Computed values

Crystal & System & Theory & Remark & Result \\
\hline
Σ25 (710)/[001] symmetric tilt boundary in fcc aluminum & - & RPBE & not checked against measurements & W_sep 1.34 J/m2 \\
the reaction SiCl2F* → SiClF* + Cl* on Si-terminated C49-TiSi2(021) (axes a < c < b) & - & RPBE//rev-vdW-DF2 & not checked against measurements & reaction energy with each species adsorbed separately -0.40 eV \\
zinc-blende silicon carbide & Rh_Si, in the growth that favours it most, with chemical potentials relative to the elements of -1.1 eV for Rh and -0.59 eV for Si & r2SCAN with HSE06 band edges & not checked against measurements & ΔEf(q = +1) with the Fermi energy at the VBM 3.09 eV; ΔEf(q = -1) with the Fermi energy at the VBM 7.28 eV; formation energy with the Fermi level at midgap 4.20 eV \\
SnFBr2⁺ formation from gaseous SnF2Br2⁺ by neutral loss of F & - & ωB97M-V//ωB97X-D3(BJ) & not checked against measurements & fragmentation energy at 0 K 2.12 eV \\
the aqueous cleavage of the Ti-N bond of Ti(OH)3-NHTi(OH)3 (a cluster model of the oxidised surface of a nitride of Ti) by OH⁻ & 3 further explicit waters, etchant at 1 mol/L, hydrolysis & ωB97M-V/SMD//B3LYP-D4 & this method missed its lab check; includes the metal's uptake of water; the metal may hold too few waters; forms with a further bridge, which can be much lower, were left out & electronic energy of the reactant complex relative to the isolated reactants -159.5 kJ mol⁻¹; electronic energy of the transition state relative to the separated reactants (Ti-N breaks and H transfer) -119.6 kJ/mol; electronic energy of the product complex relative to the isolated reactants -188.1 kJ mol⁻¹ \\
amorphous SiO2 with 4.1 F per nm² & etch step (*O)SiF3 + CH3F(g) → *OCH3 + SiF4(g) (CH3F breaking the last Si-O back bond; once the site has reacted with 1 HF), at the Si that starts bonded to F at 1.56, F at 1.57, F at 1.57 and O at 1.61 Å, whose 1.61 Å bond breaks, 1.45 nm² cell & r2SCAN+rVV10 & one patch of a glass that a learned potential made; one site of one small amorphous model; the surface is metastable, as it has a lower form & difference in outward supercell dipole between the transition state and the starting surface (TS minus surface) 0.17 e Å; change in outward dipole moment per cell after the reaction step and removal of any gaseous product, relative to the surface before the step 0.14 e Å \\
the reaction RuH2(PF3)* → RuH(PF3)* + H* on Al-terminated RuAl(100) & - & r2SCAN+rVV10//rev-vdW-DF2 & this method puts whole depositions too far uphill & reaction energy with each species adsorbed separately 0.97 eV \\
PF3⁻ formation via Fe atom loss upon electron attachment to gas-phase Fe(PF3) & - & ωB97M-V//ωB97X-D3(BJ) & not checked against measurements; a ground state's spin is unsure & thermochemical threshold at 0 K 0.13 eV \\
the gas-phase oxidative addition Co(CO)2(NO) + H2O → CoH(OH)(CO)2(NO) & - & r2SCAN-D4//ωB97X-D3(BJ) & the same calculation in ωB97M-V missed its lab check on activation energies; spin-contaminated & enthalpy of the singlet transition state relative to the separated reactants at 298 K 99.7 kJ mol⁻¹ \\
first intermediate in the aqueous cleavage of the Ge-O bond of Ge(OH)3-OGeH3 (a cluster model of GeO2) by water & 3 further explicit waters, in pure water, associative path; at this point: adduct & B3LYP-D4/C-PCM & - & internuclear distance of the scissile Ge–O bond to the leaving group 1.780 Å \\
m-phase Hf0.5Zr0.5O2 (P21/c), Al dopant at 6.25% of cation sites, O vacancies at 1.56% (charge-compensating) and 3.12% (uncompensated) of O sites & stress-free, one quasi-random Hf15Zr15Al2O61 cell & r2SCAN+rVV10 & - & monoclinic angle β 99.0 °; cell volume divided by the number of cation sites 34.15 Å3 \\
gaseous BCl3(PMe3) & name: trichloro(trimethylphosphine)boron & r2SCAN-D4//ωB97X-D3(BJ) & not checked against measurements; the ion is at best metastable & E(neutral) − E(anion) at the optimised anion geometry (weakly bound fragments) 2.07 eV \\
ion-pair production in the gas phase (e + Co(CO)2(NO)(PH3) → Co(CO)2(PH3)⁺ + NO⁻ + e) & - & ωB97M-V//ωB97X-D3(BJ) & not checked against measurements; far from the other functionals; spin-contaminated & thermochemical threshold at 0 K 7.75 eV \\
gas-phase reaction GeMe3(OtBu) → GeMe3 + OtBu & - & a collision-limit estimate on r2SCAN-D4//PBE0-D3(BJ) & not checked against measurements & log10 of an upper bound on the high-pressure rate constant in s⁻¹ at 200 °C -20.7; log10 of an upper bound on the high-pressure rate constant in s⁻¹ at 300 °C -13.7; log10 of an upper bound on the high-pressure rate constant in s⁻¹ at 400 °C -8.7 \\
an isolated pair of neutral P and Hf atoms & lowest electronic state found, relative to the separate atoms & scalar-relativistic MP2 & not checked against measurements; lacks spin-orbit coupling, which matters here; less sure, as one determinant describes the pair poorly & E_int at R = 1.2 Å 47.95 eV; E_int at R = 1.3 Å 30.87 eV \\
Ti-doped m-ZrO2 (P21/c), 6.25 cat% Ti & clamped to the polar phase's (111) plane at 0% biaxial strain, in its own lowest orientation, one quasi-random Zr30Ti2O64 cell & r2SCAN+rVV10 & the monoclinic phase is strongly distorted & mean Z* of Ti 5.29 e; mean Z* of Zr 5.38 e; mean Z* of O -2.69 e \\